Simulation summary

LAK + defect scattering theory run on RuAl in Pm-3m, B on Al's site near Al on Ru's site (remark: not checked against measurements) finished: residual resistivity in the dilute limit = 10.9 μΩ cm per at.%
RPBE + defect scattering theory run on Al2Ti in Cmmm, Cl at a vacancy of Ti near Ti on Al's site, replacing one 4j Al atom, with the a axis shorter than b (remark: not checked against measurements) finished: residual resistivity in the dilute limit (averaged over directions) = 91.1 μΩ cm per at.%
r2SCAN + defect scattering theory run on CoSi2 in Fm-3m, Zr on Si's site near Si on Co's site (remark: not checked against measurements) finished: residual resistivity in the dilute limit = 18.7 μΩ cm per at.%
RPBE + defect scattering theory run on NiSi in Pnma, interstitial O, having pushed one Ni off its site (remark: not checked against measurements; less reliable, as a host atom has left its site; another form may be the real one; another form has nearly the same energy) finished: residual resistivity in the dilute limit (averaged over directions) = 25.8 μΩ cm per at.%